[LDA] rhombohedral BiAlO3 in R3c: calculated widest gap near the Fermi level = 2.859 eV, calculated gap between filled and empty levels = 2.859 eV
[SG4] tetragonal Rh5AgIn4(101) surface in P4/mmm, No. 123, slab thickness = 12.5 Å (remark: doubtful: it includes the strain energy of another functional's geometry): surface energy = 2.07 J/m²